DFT results

Al4Te3SSe2 [Cm, no. 8] by HSE06 hybrid DFT (remark: doubtful: it includes the strain energy of another functional's geometry) => formation energy referenced to the I41md phases of Al2S2Se and Al2Te2Se 10.71 meV/atom